Calculated properties

a tetragonal (P42/nmc) ZrO₂ supercell with 12.5 Al atoms per 100 cation sites and 3.12 compensating vacancies per 100 O sites, with the dopants filling consecutive cation planes stacked along [001] of the polar phase (stress-free, Zr28Al4O62 cell) was studied in r²SCAN+rVV10 (remark: this method missed its lab check; the cell is held, and may deform if free; functionals disagree widely), where its mean static relative permittivity at constant strain equals 57.5, its smallest principal value of ε_r^S (static) equals 19.7, its middle principal static relative permittivity at fixed strain equals 51.3 and its ε_max^S (static, largest principal value) equals 101.6.

tetragonal P42/nmc Hf₀.₅Zr₀.₅O₂ co-doped with Sc on 3.12% of cation sites and H on 1.56% of anion sites (stress-free, one quasi-random Zr16Hf15ScO63H cell) was studied in hybrid DFT (HSE06) (remark: the same calculation in r2SCAN+rVV10 missed its lab check; functionals disagree widely), where its mean static relative permittivity at constant strain equals 60.6, its smallest principal value of ε_r^S (static) equals 18.2, its middle principal static relative permittivity at fixed strain equals 79.7 and its ε_max^S (static, largest principal value) equals 83.9.

tetragonal (P42/nmc) Hf0.5Zr0.5O2 with Ba on 6.25% of the cation sites and compensating vacancies on 3.12% of the O sites (clamped to the polar phase's (111) plane at 0% biaxial strain, in its own lowest orientation, one quasi-random Hf15Zr15Ba2O62 cell) was studied in DFT (PBEsol) (remark: the same calculation in r2SCAN+rVV10 missed its lab check; the tetragonal cell is distorted, and is tetragonal only on average), where its mean static relative permittivity at constant strain equals 30.4, its out-of-plane static permittivity at fixed strain, fourfold axis about 55° from the film normal equals 29.9, its smallest principal value of ε_r^S (static) equals 25.6, its middle principal static relative permittivity at fixed strain equals 30.5 and its ε_max^S (static, largest principal value) equals 35.2.

3.12 cat.% Y + 3.12 cat.% Gd co-doped tetragonal ZrO₂ (P42/nmc) with compensating O vacancies on 1.56% of O sites (stress-free, one quasi-random Zr30YGdO63 cell) was studied in DFT (LDA) (remark: the same calculation in r2SCAN+rVV10 missed its lab check), where its mean static relative permittivity at constant strain equals 35.9, its smallest principal value of ε_r^S (static) equals 23.6, its middle principal static relative permittivity at fixed strain equals 40.3 and its ε_max^S (static, largest principal value) equals 43.8.

Within DFT (PBEsol), (La, N) co-substituted perovskite BaZrO₃ (1 La on Ba sites and 1 N on O sites per 8 formula units) (lowest arrangement found, stress-free, space group P1, pseudocubic axes a ≤ b ≤ c, single domain at 0 K and fixed strain) (remark: the same calculation in r2SCAN+rVV10 missed its lab check; a very soft mode makes the permittivity uncertain along one axis; functionals disagree on whether it's polar; the cell is polar, so this may be a frozen ferroelectric's response) is found to have an isotropic average of the static dielectric tensor of 56.7, a static dielectric tensor component ε_aa of 59.1, a b-axis static k value of 60.9 and a static relative permittivity along the c axis of 50.1.

Na-substituted perovskite KTaO₃ (4 Na on K sites per 8 formula units) (one quasi-random cell, stress-free, space group Pmm2, pseudocubic axes a ≤ b ≤ c, single domain at 0 K and fixed strain) was studied in r²SCAN+rVV10 with PBEsol's Born charges and ε∞ (remark: this method missed its lab check; functionals give different space groups; its force constants are noisier than usual; the soft mode is very sensitive to the pseudopotentials), where its isotropic average of the static dielectric tensor equals 208, its static dielectric tensor component ε_aa equals 158, its b-axis static k value equals 283 and its static relative permittivity along the c axis equals 183.

polar orthorhombic (Pca21) HfO2 with La on 12.5% of the cation sites and Mo on 6.25% of the cation sites (stress-free, one quasi-random Hf26La4Mo2O64 cell) was studied in hybrid DFT (HSE06), where its mean static relative permittivity at constant strain equals 27.0, its low-frequency dielectric constant along [100], the long axis, at constant strain equals 20.3, its static dielectric constant along b at fixed strain equals 31.0 and its static relative permittivity ε_r along the polar c-axis at constant strain equals 29.8.

rock-salt MgO:Ga,Li with 2 Ga_Mg and 2 Li_Mg in 16 formula units (lowest arrangement found, stress-free, space group P4/mmm, pseudocubic axes a ≤ b ≤ c, single domain at 0 K and fixed strain) was studied in r²SCAN+rVV10 with PBEsol's Born charges and ε∞ (remark: this method missed its lab check; r2SCAN+rVV10 misses the rise in permittivity seen in real (Be,Mg)O films), where its isotropic average of the static dielectric tensor equals 11.5, its static dielectric tensor component ε_aa equals 12.7, its b-axis static k value equals 10.9 and its static relative permittivity along the c axis equals 10.9.

Within r²SCAN+rVV10 with PBEsol's Born charges and ε∞, the RP-type layered perovskite Sr₄Zr₃O₁₀ ((001) film at +2% biaxial strain, space group P21/c, the ideal Ruddlesden-Popper cell's axes a ≤ b, single domain at 0 K and fixed strain) (remark: not checked against measurements; the Ruddlesden-Popper cell can't hold tilts that may lower it) is found to have an isotropic average of the static dielectric tensor of 38.0, a static relative permittivity along the film normal of 19.5, a static dielectric tensor component ε_aa of 47.2, a b-axis static k value of 47.2 and a static relative permittivity along the c axis of 19.5.

LaLuO₃ with the perovskite structure ((111) film at +2% biaxial strain, space group P21/c, pseudocubic axes a ≤ b ≤ c, single domain at 0 K and fixed strain) was studied in DFT (LDA) (remark: not checked against measurements), where its isotropic average of the static dielectric tensor equals 30.1, its static relative permittivity along the film normal equals 31.3, its static dielectric tensor component ε_aa equals 27.5, its b-axis static k value equals 27.5 and its static relative permittivity along the c axis equals 35.1.

polar orthorhombic (Pca21) HfO2 with La on 12.5% of the cation sites and F on 6.25% of the anion sites (stress-free, one quasi-random Hf28La4O60F4 cell) was studied in DFT (r2SCAN), where its mean static relative permittivity at constant strain equals 22.8, its low-frequency dielectric constant along [100], the long axis, at constant strain equals 20.7, its static dielectric constant along b at fixed strain equals 23.7 and its static relative permittivity ε_r along the polar c-axis at constant strain equals 24.2.

Within r²SCAN+rVV10, tetragonal P42/nmc Hf₀.₅Zr₀.₅O₂ co-doped with Ga on 3.12% of cation sites and F on 1.56% of anion sites (stress-free, one quasi-random Zr16Hf15GaO63F cell) (remark: this method missed its lab check; functionals disagree widely) is found to have a mean static relative permittivity at constant strain of 57.3, a smallest principal value of ε_r^S (static) of 17.8, a middle principal static relative permittivity at fixed strain of 72.8 and an ε_max^S (static, largest principal value) of 81.3.

Within DFT (PBEsol), the monoclinic P21/c phase of HfO₂ with 1.56% of the O atoms removed for charge compensation and 6.25% of the cations replaced by La, layer by layer, in adjacent cation planes normal to the b axis of the ferroelectric phase (stress-free, Hf30La2O63 cell) is found to have a mean static relative permittivity at constant strain of 19.1, a smallest principal value of ε_r^S (static) of 16.0, a middle principal static relative permittivity at fixed strain of 20.0 and an ε_max^S (static, largest principal value) of 21.3.

Within DFT (PBEsol), perovskite BaZrO₃ with 1 Bi and 1 Li both substituting for Ba per 8 formula units (lowest arrangement found, stress-free, space group P4mm, pseudocubic axes a ≤ b ≤ c, single domain at 0 K and fixed strain) (remark: the same calculation in r2SCAN+rVV10 missed its lab check; the cell is polar, so this may be a frozen ferroelectric's response) is found to have an isotropic average of the static dielectric tensor of 38.1, a static dielectric tensor component ε_aa of 39.7, a b-axis static k value of 39.7 and a static relative permittivity along the c axis of 35.0.

Within r²SCAN+rVV10 with PBEsol's Born charges and ε∞, rock-salt MgO with 2 Zn for Mg in 16 formula units (one quasi-random cell, stress-free, space group Fmmm, pseudocubic axes a ≤ b ≤ c, single domain at 0 K and fixed strain) (remark: this method missed its lab check; r2SCAN+rVV10 misses the rise in permittivity seen in real (Be,Mg)O films) is found to have an isotropic average of the static dielectric tensor of 10.5, a static dielectric tensor component ε_aa of 10.5, a b-axis static k value of 10.6 and a static relative permittivity along the c axis of 10.6.

Within DFT (PBEsol), (Na, Nb) co-substituted perovskite SrTiO₃ (2 Na on Sr sites and 2 Nb on Ti sites per 8 formula units) (one quasi-random cell, stress-free, space group P1, pseudocubic axes a ≤ b ≤ c, single domain at 0 K and fixed strain) (remark: the same calculation in r2SCAN+rVV10 missed its lab check; a very soft mode makes the permittivity uncertain along one axis; functionals give different space groups; the cell is polar, so this may be a frozen ferroelectric's response; omits the quantum motion that keeps real SrTiO3 non-polar) is found to have an isotropic average of the static dielectric tensor of 176, a static dielectric tensor component ε_aa of 260, a b-axis static k value of 82.7 and a static relative permittivity along the c axis of 186.

Within hybrid DFT (HSE06), the polar Pca2₁ phase of HfO₂ with 6.25 cat.% Ag and compensating vacancies on 4.69% of O sites (stress-free, one quasi-random Hf30Ag2O61 cell) is found to have a mean static relative permittivity at constant strain of 22.5, a low-frequency dielectric constant along [100], the long axis, at constant strain of 19.7, a static dielectric constant along b at fixed strain of 21.8 and a static relative permittivity ε_r along the polar c-axis at constant strain of 25.9.

Al- and Cl-doped o-ZrO₂ (Pca2₁), Al on 3.12% of cation sites and Cl on 1.56% of anion sites (stress-free, one quasi-random Zr31AlO63Cl cell) was studied in DFT (PBEsol), where its mean static relative permittivity at constant strain equals 26.7, its low-frequency dielectric constant along [100], the long axis, at constant strain equals 22.0, its static dielectric constant along b at fixed strain equals 29.1 and its static relative permittivity ε_r along the polar c-axis at constant strain equals 29.1.

Within r²SCAN+rVV10, (Y, Mo) co-doped monoclinic Hf₀.₅Zr₀.₅O₂ (P21/c) with 12.5% Y and 6.25% Mo on the cation sites (stress-free, one quasi-random Hf13Zr13Y4Mo2O64 cell) is found to have a mean static relative permittivity at constant strain of 20.0, a smallest principal value of ε_r^S (static) of 15.9, a middle principal static relative permittivity at fixed strain of 21.2 and an ε_max^S (static, largest principal value) of 23.0.

t-Hf₀.₂₅Zr₀.₇₅O₂:Mg (P42/nmc) with 3.12% Mg on the cation sublattice and 1.56% charge-compensating V_O on the O sublattice (stress-free, one quasi-random Zr24Hf7MgO63 cell) was studied in DFT (PBEsol) (remark: the same calculation in r2SCAN+rVV10 missed its lab check), where its mean static relative permittivity at constant strain equals 55.9, its smallest principal value of ε_r^S (static) equals 20.3, its middle principal static relative permittivity at fixed strain equals 71.3 and its ε_max^S (static, largest principal value) equals 76.0.

the polar Pca2₁ phase of HfO₂ with 12.5 cat.% Ho and compensating vacancies on 3.12% of O sites (stress-free, one quasi-random Hf28Ho4O62 cell) was studied in r²SCAN+rVV10, where its mean static relative permittivity at constant strain equals 21.9, its low-frequency dielectric constant along [100], the long axis, at constant strain equals 19.1, its static dielectric constant along b at fixed strain equals 22.0 and its static relative permittivity ε_r along the polar c-axis at constant strain equals 24.7.

Within r²SCAN+rVV10, polar orthorhombic (Pca21) HfO2 with Mg on 3.12% of the cation sites and W on 3.12% of the cation sites (stress-free, one quasi-random Hf30MgWO64 cell) is found to have a mean static relative permittivity at constant strain of 21.6, a low-frequency dielectric constant along [100], the long axis, at constant strain of 19.3, a static dielectric constant along b at fixed strain of 23.3 and a static relative permittivity ε_r along the polar c-axis at constant strain of 22.4.

t-ZrO₂:Sc (P42/nmc) with 12.5% Sc on the cation sublattice and 3.12% charge-compensating V_O on the O sublattice (clamped to the polar phase's (001) plane at 0% biaxial strain, in its own lowest orientation, one quasi-random Zr28Sc4O62 cell) was studied in DFT (LDA) (remark: the same calculation in r2SCAN+rVV10 missed its lab check), where its mean static relative permittivity at constant strain equals 37.3, its static ε_zz at fixed strain, z along the film normal and the fourfold axis normal to z equals 43.8, its smallest principal value of ε_r^S (static) equals 22.3, its middle principal static relative permittivity at fixed strain equals 41.7 and its ε_max^S (static, largest principal value) equals 47.9.

(La, P) co-doped monoclinic HfO₂ (P21/c) with 6.25% La and 6.25% P on the cation sites (stress-free, one quasi-random Hf28La2P2O64 cell) was studied in DFT (r2SCAN), where its mean static relative permittivity at constant strain equals 19.4, its smallest principal value of ε_r^S (static) equals 15.8, its middle principal static relative permittivity at fixed strain equals 18.0 and its ε_max^S (static, largest principal value) equals 24.3.

Within DFT (LDA), perovskite BaTiO₃ with 1 In and 1 Ta both substituting for Ti per 8 formula units (lowest arrangement found, stress-free, space group Cm, pseudocubic axes a ≤ b ≤ c, single domain at 0 K and fixed strain) (remark: the same calculation in r2SCAN+rVV10 missed its lab check; the cell is polar, so this may be a frozen ferroelectric's response) is found to have an isotropic average of the static dielectric tensor of 61.4, a static dielectric tensor component ε_aa of 75.2, a b-axis static k value of 75.2 and a static relative permittivity along the c axis of 33.9.

Within r²SCAN+rVV10 with PBEsol's Born charges and ε∞, perovskite-phase SrZrO₃ with 2 gadolinium substituted for strontium and 1 strontium vacancy for every 8 formula units (lowest arrangement found, stress-free, space group Pm, pseudocubic axes a ≤ b ≤ c, single domain at 0 K and fixed strain) (remark: this method missed its lab check) is found to have an isotropic average of the static dielectric tensor of 28.6, a static dielectric tensor component ε_aa of 31.6, a b-axis static k value of 27.8 and a static relative permittivity along the c axis of 26.5.

Within DFT (PBEsol), tetragonal P42/nmc HfO₂ co-doped with Gd on 12.5% of cation sites and F on 6.25% of anion sites (stress-free, one quasi-random Hf28Gd4O60F4 cell) (remark: the same calculation in r2SCAN+rVV10 missed its lab check; the tetragonal cell is distorted, and is tetragonal only on average) is found to have a mean static relative permittivity at constant strain of 39.3, a smallest principal value of ε_r^S (static) of 22.2, a middle principal static relative permittivity at fixed strain of 36.5 and an ε_max^S (static, largest principal value) of 59.2.

perovskite SrHfO3 with 1 La for Sr and 1 K for Sr in 8 formula units (lowest arrangement found, stress-free, space group Pm, pseudocubic axes a ≤ b ≤ c, single domain at 0 K and fixed strain) was studied in DFT (LDA) (remark: the same calculation in r2SCAN+rVV10 missed its lab check), where its isotropic average of the static dielectric tensor equals 27.6, its static dielectric tensor component ε_aa equals 28.0, its b-axis static k value equals 29.0 and its static relative permittivity along the c axis equals 25.7.

ZrO₂:(Y,V) in the polar Pca2₁ phase, on 6.25% and 6.25% of cation sites respectively (stress-free, one quasi-random Zr28Y2V2O64 cell) was studied in r²SCAN+rVV10 (remark: linear only in small fields), where its mean static relative permittivity at constant strain equals 39.9, its low-frequency dielectric constant along [100], the long axis, at constant strain equals 25.0, its static dielectric constant along b at fixed strain equals 34.4 and its static relative permittivity ε_r along the polar c-axis at constant strain equals 60.2.

Within DFT (PBEsol), (Sc, Mo) co-doped monoclinic HfO₂ (P21/c) with 6.25% Sc and 3.12% Mo on the cation sites (stress-free, one quasi-random Hf29Sc2MoO64 cell) is found to have a mean static relative permittivity at constant strain of 19.1, a smallest principal value of ε_r^S (static) of 15.4, a middle principal static relative permittivity at fixed strain of 19.7 and an ε_max^S (static, largest principal value) of 22.1.

Pb-substituted perovskite CaTiO₃ (1 Pb on Ca sites per 8 formula units) (stress-free, space group Pm, pseudocubic axes a ≤ b ≤ c, single domain at 0 K and fixed strain) was studied in r²SCAN+rVV10 with PBEsol's Born charges and ε∞ (remark: this method missed its lab check; the perovskite cell's tilts and polarity may come from its cation order; the cell is polar, so this may be a frozen ferroelectric's response; r2SCAN+rVV10 overestimates undoped CaTiO3's permittivity), where its isotropic average of the static dielectric tensor equals 266, its static dielectric tensor component ε_aa equals 355, its b-axis static k value equals 286 and its static relative permittivity along the c axis equals 158.

a B1-MgO/B1-ZnO (001) superlattice (2 and 2 cation planes in turn, stress-free, space group P4/nmm, pseudocubic axes a ≤ b, single domain at 0 K and fixed strain) was studied in r²SCAN+rVV10 with PBEsol's Born charges and ε∞ (remark: not checked against measurements; r2SCAN+rVV10 misses the rise in permittivity seen in real (Be,Mg)O films), where its isotropic average of the static dielectric tensor equals 14.3, its cross-plane static dielectric constant κ equals 13.5, its static dielectric tensor component ε_aa equals 14.7, its b-axis static k value equals 14.7 and its static relative permittivity along the c axis equals 13.5.